Q: What does PW91 give for Ti3CN2 [P-3m1] (remark: doubtful: it includes the strain energy of another functional's geometry)?
A: The formation energy per atom is -1.67 eV/atom.

Task: estimate the DFT (LDA) result for paraelectric LiNbO3 [R-3c].
Answer: formation energy per atom -2.89 eV/atom
Experiment gives LiNbO3 (hexagonal, R3c) a formation enthalpy of -1365.2 kJ/mol (298 K).

Q: What does DFT-PBE give for CsKSnN2 [P-4m2] (remark: doubtful: it includes the strain energy of another functional's geometry)?
A: The formation energy per atom is 0.81 eV/atom.

Q: What does PET-OMat-S+D3(BJ) (machine-learned potential) give for In$_2$SeS [#160]?
A: The formation energy per atom is -0.54 eV/atom.

Q: What does PBE+D3(BJ) give for ScVS2Se2 [P3m1, #156]?
A: The formation energy per atom is -0.98 eV/atom.

Task: estimate the PET-MAD-S 1.6 (machine-learned potential) result for W$_6$Nb [#69].
Answer: formation energy per atom -0.02 eV/atom

Q: What does PBE+U give for Fe$_3$NaCs$_2$F$_{12}$ [#12]?
A: The formation energy per atom is -2.86 eV/atom.

Q: What does DFT-PBE give for InYN$_2$ [#166]?
A: The formation energy per atom is -0.71 eV/atom.

Task: estimate the revPBE result for LaYCr2O6 [R3] (remark: doubtful: it includes the strain energy of another functional's geometry).
Answer: formation energy per atom -2.59 eV/atom

Task: estimate the MACE-MPA-0 (machine-learned potential) result for NbTa$_5$C$_6$ [#65].
Answer: formation energy per atom -0.62 eV/atom

Q: What does SevenNet-0 (machine-learned potential) give for PtCoNi2Si4 [Pm] (remark: doubtful: it relaxed to a cell whose proportions differ from the given one's by over 8%)?
A: The formation energy per atom is -0.58 eV/atom.

Task: estimate the DFT-r2SCAN result for Fe$_2$BaP$_2$I$_2$ [#71] (ferromagnetic order) (remark: doubtful: it includes the strain energy of another functional's geometry).
Answer: formation energy per atom -0.39 eV/atom